Calculated properties

A15 V3Ir (Pm-3n) by DFT (LDA) -> near-Fermi-level density of states (DOS, window half-width ≈ 0.2 eV) 0.691 states/eV per atom
Cs3Pd2RbSe2Te2 (P1) by r²SCAN+rVV10 (remark: doubtful: it includes the strain energy of another functional's geometry) -> mixing energy relative to Cs3RbPd2Te4 and Cs3RbPd2Se4 in the C2 structure 15.10 meV per atom
2H-Ag by WC -> near-Fermi-level density of states (DOS, window half-width ≈ 0.4 eV) 0.288 states/eV per atom
PdAuSn4 (P4/mmm) by OFR2 -> formation energy per atom -0.22 eV/atom
BrClFr (C2/m) by DFT-PBEsol -> V/N 41.8 Å3/atom
Al3Ca2Pd (R-3m) by DFT-PBEsol -> softest optical mode frequency at q = 0 (negative if unstable) 112.8 1/cm, 300 K lattice-scattering resistivity in the basal plane 14.89 micro-ohm cm, phonon-limited resistivity along the c axis at room temperature 14.43 micro-ohm cm, total EPC strength λ 0.328, electron mean free path at room temperature 9.653 nm
BiCl6Cu2K (R-3) by DFT-PBEsol -> average electronic part of the relative permittivity 3.862, mean long-wavelength refractive index 1.965, signed birefringence (n_ε − n_ω) -0.392
KAgAl2S4 (I-42m) by DFT (r2SCAN) -> V/N 23.5 Å3/atom